DFT results

Q: What does a collision-limit estimate on CCSD(T)//PBE0-D3(BJ) with Lindemann falloff give for the gas-phase reaction TaH3Cp2 → TaH3Cp + Cp (remark: not checked against measurements)?
A: The log10 of the upper limit to the rate constant in s⁻¹ at 300 °C in 100 Pa of N2 is -21.3.

Task: estimate the a collision-limit estimate on r²SCAN-D4//PBE0-D3(BJ) with Lindemann falloff result for the gas-phase reaction Al(CH3CH(CH2)CH3)2Cp → Al(CH3CH(CH2)CH3)Cp + CH3CH(CH2)CH3 (remark: not checked against measurements).
Answer: log10 of the upper limit to the rate constant in s⁻¹ at 300 °C in 100 Pa of N2 -4.9

Q: What does a collision-limit estimate on CCSD(T)//PBE0-D3(BJ) with Lindemann falloff give for the gas-phase reaction CpH → Cp + H (remark: not checked against measurements)?
A: The log10 of the upper limit to the rate constant in s⁻¹ at 300 °C in 100 Pa of N2 is -14.3.

Q: What does a collision-limit estimate on ωB97M-V//PBE0-D3(BJ) with Lindemann falloff give for the gas-phase reaction Al(CH3CH(CH2)CH3)2I → Al(CH3CH(CH2)CH3)I + CH3CH(CH2)CH3 (remark: not checked against measurements)?
A: The log10 of the upper limit to the rate constant in s⁻¹ at 300 °C in 100 Pa of N2 is -9.6.

Task: estimate the a collision-limit estimate on CCSD(T)//PBE0-D3(BJ) with Lindemann falloff result for the gas-phase reaction Al(N(CH3)2)Cl2 → Al(N(CH3)2)Cl + Cl (remark: not checked against measurements).
Answer: log10 of the upper limit to the rate constant in s⁻¹ at 300 °C in 100 Pa of N2 -27.6

Task: estimate the a collision-limit estimate on CCSD(T)//PBE0-D3(BJ) with Lindemann falloff result for the gas-phase reaction SiFI3 → SiFI2 + I (remark: not checked against measurements).
Answer: log10 of the upper limit to the rate constant in s⁻¹ at 300 °C in 100 Pa of N2 -10.9

Task: estimate the a collision-limit estimate on ωB97M(2)//PBE0-D3(BJ) with Lindemann falloff result for the gas-phase reaction iPr-dad → CH3CH(CH3)NCHCHN + CH3CHCH3 (iPr-dad: 1,4-diisopropyl-1,4-diazabutadiene) (remark: not checked against measurements).
Answer: log10 of the upper limit to the rate constant in s⁻¹ at 300 °C in 100 Pa of N2 -8.8

Q: What does a collision-limit estimate on r²SCAN-D4//PBE0-D3(BJ) with Lindemann falloff give for the gas-phase reaction Rh2Cl2(PF3)4 → Rh2Cl2(PF3)3 + PF3 (remark: not checked against measurements; the program warned about an electronic state)?
A: The log10 of the upper limit to the rate constant in s⁻¹ at 300 °C in 100 Pa of N2 is -1.4.

Q: What does a collision-limit estimate on ωB97M-V//PBE0-D3(BJ) with Lindemann falloff give for the gas-phase reaction Al(N(CH3)2)2(dmap) → Al(CH3NCH2CH(CH3)O)(N(CH3)2)2 + CH3 (dmap: 1-dimethylamino-2-propoxide) (remark: not checked against measurements)?
A: The log10 of the upper limit to the rate constant in s⁻¹ at 300 °C in 100 Pa of N2 is -10.3.

Task: estimate the a collision-limit estimate on r²SCAN-D4//PBE0-D3(BJ) with Lindemann falloff result for the gas-phase reaction Zn(C2H5)(hfac) → Zn(C2H5) + hfac (hfac: hexafluoroacetylacetonate) (remark: not checked against measurements).
Answer: log10 of the upper limit to the rate constant in s⁻¹ at 300 °C in 100 Pa of N2 -18.0

Task: estimate the a collision-limit estimate on PBE0-D3(BJ) with Lindemann falloff result for the gas-phase reaction CoCl2 → CoCl + Cl (remark: not checked against measurements).
Answer: log10 of the upper limit to the rate constant in s⁻¹ at 300 °C in 100 Pa of N2 -26.6

Task: estimate the a collision-limit estimate on PBE0-D3(BJ) with Lindemann falloff result for the gas-phase reaction ZrF3 → ZrF2 + F (remark: not checked against measurements; a ground state's spin is unsure).
Answer: log10 of the upper limit to the rate constant in s⁻¹ at 300 °C in 100 Pa of N2 -45.3

Task: estimate the a collision-limit estimate on ωB97M(2)//PBE0-D3(BJ) with Lindemann falloff result for the gas-phase reaction Al(N(CH3)2)2Cp → Al(N(CH3)2)2 + Cp (remark: not checked against measurements).
Answer: log10 of the upper limit to the rate constant in s⁻¹ at 300 °C in 100 Pa of N2 -9.3

Q: What does a collision-limit estimate on ωB97M(2)//PBE0-D3(BJ) with Lindemann falloff give for the gas-phase reaction SiBr3Cl → SiBr3 + Cl (remark: not checked against measurements)?
A: The log10 of the upper limit to the rate constant in s⁻¹ at 300 °C in 100 Pa of N2 is -23.4.

Task: estimate the a collision-limit estimate on CCSD(T)//PBE0-D3(BJ) with Lindemann falloff result for the gas-phase reaction SiCl4 → SiCl3 + Cl (remark: not checked against measurements).
Answer: log10 of the upper limit to the rate constant in s⁻¹ at 300 °C in 100 Pa of N2 -24.4

Q: What does a collision-limit estimate on ωB97M-V//PBE0-D3(BJ) with Lindemann falloff give for the gas-phase reaction Ir(EtCp)(cod) → Ir(EtCp) + cod (cod: 1,5-cyclooctadiene) (remark: not checked against measurements; the products need a change of spin)?
A: The log10 of the upper limit to the rate constant in s⁻¹ at 300 °C in 100 Pa of N2 is -22.2.

Q: What does a collision-limit estimate on ωB97M(2)//PBE0-D3(BJ) with Lindemann falloff give for the gas-phase reaction CoI2 → CoI + I (remark: not checked against measurements; spin-orbit coupling is treated only roughly)?
A: The log10 of the upper limit to the rate constant in s⁻¹ at 300 °C in 100 Pa of N2 is -14.1.

Task: estimate the a collision-limit estimate on PBE0-D3(BJ) with Lindemann falloff result for the gas-phase reaction Al(CH3CH(CH2)CH3)2Br → Al(CH3CH(CH2)CH3)(CH3CHCH2)Br + CH3 (remark: not checked against measurements).
Answer: log10 of the upper limit to the rate constant in s⁻¹ at 300 °C in 100 Pa of N2 -9.0

Task: estimate the transition-state theory on CCSD(T)//PBE0-D3(BJ) with Lindemann falloff result for the gas-phase reaction Al(acac)Cl2 → Al(CH3)Cl2 + CH3C(O)CHCO (acac: acetylacetonate) (remark: the same calculation in ωB97M-V missed its lab check on main-group rates; the saddle lies below the separated products; a bond opens before this saddle, over an unknown barrier).
Answer: log10 of the upper limit to the rate constant in s⁻¹ at 300 °C in 100 Pa of N2 -12.7

Q: What does a collision-limit estimate on PBE0-D3(BJ) with Lindemann falloff give for the gas-phase reaction SiI3CH3 → CH3 + SiI3 (remark: not checked against measurements)?
A: The log10 of the upper limit to the rate constant in s⁻¹ at 300 °C in 100 Pa of N2 is -12.4.

Q: What does a collision-limit estimate on r²SCAN-D4//PBE0-D3(BJ) with Lindemann falloff give for the gas-phase reaction CH3NC(CH3)NCO → CH3NC(CH3)N + CO (remark: not checked against measurements; a species has a lower, rearranged form; the products need a change of spin)?
A: The log10 of the upper limit to the rate constant in s⁻¹ at 300 °C in 100 Pa of N2 is -10.6.

Q: What does a collision-limit estimate on CCSD(T)//PBE0-D3(BJ) with Lindemann falloff give for the gas-phase reaction Al(N(CH3)2)Cl2 → AlCl2 + N(CH3)2 (remark: not checked against measurements)?
A: The log10 of the upper limit to the rate constant in s⁻¹ at 300 °C in 100 Pa of N2 is -16.3.

Q: What does a collision-limit estimate on ωB97M-V//PBE0-D3(BJ) with Lindemann falloff give for the gas-phase reaction BH2I → BHI + H (remark: not checked against measurements)?
A: The log10 of the upper limit to the rate constant in s⁻¹ at 300 °C in 100 Pa of N2 is -27.8.

Task: estimate the a collision-limit estimate on ωB97M(2)//PBE0-D3(BJ) with Lindemann falloff result for the gas-phase reaction Al(N(CH3)2)2(dmap) → Al(N(CH3)2)2 + dmap (dmap: 1-dimethylamino-2-propoxide) (remark: not checked against measurements).
Answer: log10 of the upper limit to the rate constant in s⁻¹ at 300 °C in 100 Pa of N2 -30.4

Q: What does a collision-limit estimate on ωB97M-V//PBE0-D3(BJ) with Lindemann falloff give for the gas-phase reaction CH3CHCCCH2 → CH2CCCH + CH3 (remark: not checked against measurements)?
A: The log10 of the upper limit to the rate constant in s⁻¹ at 300 °C in 100 Pa of N2 is -13.3.

Q: What does a collision-limit estimate on ωB97M(2)//PBE0-D3(BJ) with Lindemann falloff give for the gas-phase reaction WF4 → WF3 + F (remark: not checked against measurements; the products need a change of spin)?
A: The log10 of the upper limit to the rate constant in s⁻¹ at 300 °C in 100 Pa of N2 is -31.1.

Q: What does a collision-limit estimate on PBE0-D3(BJ) with Lindemann falloff give for the gas-phase reaction Cu(hfac)(cod) → Cu(cod) + hfac (cod: 1,5-cyclooctadiene, hfac: hexafluoroacetylacetonate) (remark: not checked against measurements)?
A: The log10 of the upper limit to the rate constant in s⁻¹ at 300 °C in 100 Pa of N2 is -23.0.

Q: What does a collision-limit estimate on PBE0-D3(BJ) with Lindemann falloff give for the gas-phase reaction Al(N(CH3)2)2(iPr-amd) → Al(CH3CH(CH3)NC(CH3)NCHCH3)(N(CH3)2)2 + CH3 (iPr-amd: N,N'-diisopropylacetamidinate) (remark: not checked against measurements)?
A: The log10 of the upper limit to the rate constant in s⁻¹ at 300 °C in 100 Pa of N2 is -8.5.

Task: estimate the a collision-limit estimate on CCSD(T)//PBE0-D3(BJ) with Lindemann falloff result for the gas-phase reaction CH3C(CH2)NCH2 → CH3CCH2 + CH2N (remark: not checked against measurements).
Answer: log10 of the upper limit to the rate constant in s⁻¹ at 300 °C in 100 Pa of N2 -12.9

Q: What does transition-state theory on ωB97M-V//PBE0-D3(BJ) with Lindemann falloff give for the gas-phase reaction RuO3 → RuO + O2 (remark: this method missed its lab check on main-group rates; the saddle lies below the separated products; unsure, as CCSD(T) disagrees; spin-contaminated; spin-orbit coupling is treated only roughly; the products need a change of spin)?
A: The log10 of the upper limit to the rate constant in s⁻¹ at 300 °C in 100 Pa of N2 is -22.0.

Q: What does a collision-limit estimate on CCSD(T)//PBE0-D3(BJ) with Lindemann falloff give for the gas-phase reaction CH3CH2CH2N(CH3)CH3 → CH3N(CH2)CH3 + C2H5 (remark: not checked against measurements)?
A: The log10 of the upper limit to the rate constant in s⁻¹ at 300 °C in 100 Pa of N2 is -9.9.

Q: What does a collision-limit estimate on ωB97M(2)//PBE0-D3(BJ) with Lindemann falloff give for the gas-phase reaction CF3C(O)CCOH → OHCCCO + CF3 (remark: not checked against measurements)?
A: The log10 of the upper limit to the rate constant in s⁻¹ at 300 °C in 100 Pa of N2 is -8.9.